First-principles data

Task: estimate the binary-encounter-Bethe (BEB) theory on Hartree-Fock orbitals with an ωB97M-V threshold result for gaseous Mo(EtCp)(CO)2(NO) (name: dicarbonyl(ethylcyclopentadienyl)(nitrosyl)molybdenum) (remark: not checked against measurements; its ionization threshold is unsure; Hartree-Fock's electronic state may differ from DFT's).
Answer: total electron-impact ionization cross section at 50 eV 25.8 Å², total electron-impact ionization cross section at 70 eV 28.0 Å², total electron-impact ionization cross section at 100 eV 27.8 Å², total electron-impact ionization cross section at 200 eV 22.8 Å², total electron-impact ionization cross section at 500 eV 13.7 Å² and total electron-impact ionization cross section at 1000 eV 8.40 Å²

Q: What does binary-encounter-Bethe (BEB) theory on Hartree-Fock orbitals with an ωB97M-V threshold give for gaseous TaCl3(NMe2) (name: trichloro(dimethylamido)tantalum) (remark: not checked against measurements; Hartree-Fock's electronic state may differ from DFT's)?
A: The total electron-impact ionization cross section at 50 eV is 19.3 Å², the total electron-impact ionization cross section at 70 eV is 20.5 Å², the total electron-impact ionization cross section at 100 eV is 19.9 Å², the total electron-impact ionization cross section at 200 eV is 15.7 Å², the total electron-impact ionization cross section at 500 eV is 9.17 Å² and the total electron-impact ionization cross section at 1000 eV is 5.54 Å².

Task: estimate the binary-encounter-Bethe (BEB) theory on Hartree-Fock orbitals with an ωB97M-V threshold result for gaseous SiH2(OEt) (name: ethoxodihydridosilicon) (remark: not checked against measurements).
Answer: total electron-impact ionization cross section at 50 eV 9.91 Å², total electron-impact ionization cross section at 70 eV 10.5 Å², total electron-impact ionization cross section at 100 eV 10.3 Å², total electron-impact ionization cross section at 200 eV 8.13 Å², total electron-impact ionization cross section at 500 eV 4.77 Å² and total electron-impact ionization cross section at 1000 eV 2.89 Å²

Task: estimate the binary-encounter-Bethe (BEB) theory on Hartree-Fock orbitals with an ωB97M-V threshold result for gaseous Zn(tBu)2 (name: bis(tert-butyl)zinc) (remark: not checked against measurements).
Answer: total electron-impact ionization cross section at 50 eV 23.0 Å², total electron-impact ionization cross section at 70 eV 24.5 Å², total electron-impact ionization cross section at 100 eV 23.9 Å², total electron-impact ionization cross section at 200 eV 19.2 Å², total electron-impact ionization cross section at 500 eV 11.5 Å² and total electron-impact ionization cross section at 1000 eV 7.09 Å²

Q: What does binary-encounter-Bethe (BEB) theory on Hartree-Fock orbitals with an ωB97M-V threshold give for gaseous AlH(OEt) (name: ethoxohydridoaluminium) (remark: not checked against measurements)?
A: The total electron-impact ionization cross section at 50 eV is 9.88 Å², the total electron-impact ionization cross section at 70 eV is 10.3 Å², the total electron-impact ionization cross section at 100 eV is 9.98 Å², the total electron-impact ionization cross section at 200 eV is 7.84 Å², the total electron-impact ionization cross section at 500 eV is 4.57 Å² and the total electron-impact ionization cross section at 1000 eV is 2.77 Å².

Q: What does binary-encounter-Bethe (BEB) theory on Hartree-Fock orbitals with an ωB97M-V threshold give for gaseous ZrI3 (name: zirconium triiodide) (remark: not checked against measurements; Hartree-Fock's electronic state may differ from DFT's)?
A: The total electron-impact ionization cross section at 50 eV is 19.5 Å², the total electron-impact ionization cross section at 70 eV is 19.2 Å², the total electron-impact ionization cross section at 100 eV is 17.6 Å², the total electron-impact ionization cross section at 200 eV is 12.9 Å², the total electron-impact ionization cross section at 500 eV is 7.11 Å² and the total electron-impact ionization cross section at 1000 eV is 4.20 Å².

Task: estimate the binary-encounter-Bethe (BEB) theory on Hartree-Fock orbitals with an ωB97M-V threshold result for gaseous Sc(NH2) (name: amidoscandium) (remark: not checked against measurements; its ionization threshold is unsure; Hartree-Fock's electronic state may differ from DFT's).
Answer: total electron-impact ionization cross section at 50 eV 7.82 Å², total electron-impact ionization cross section at 70 eV 7.72 Å², total electron-impact ionization cross section at 100 eV 7.20 Å², total electron-impact ionization cross section at 200 eV 5.48 Å², total electron-impact ionization cross section at 500 eV 3.16 Å² and total electron-impact ionization cross section at 1000 eV 1.90 Å²

Q: What does binary-encounter-Bethe (BEB) theory on Hartree-Fock orbitals with an ωB97M-V threshold give for gaseous Zr(NEtMe)2 (name: bis(ethylmethylamido)zirconium) (remark: not checked against measurements; Hartree-Fock's electronic state may differ from DFT's; a ground state's spin is unsure; spin-contaminated)?
A: The total electron-impact ionization cross section at 50 eV is 25.0 Å², the total electron-impact ionization cross section at 70 eV is 26.2 Å², the total electron-impact ionization cross section at 100 eV is 25.3 Å², the total electron-impact ionization cross section at 200 eV is 19.9 Å², the total electron-impact ionization cross section at 500 eV is 11.6 Å² and the total electron-impact ionization cross section at 1000 eV is 7.03 Å².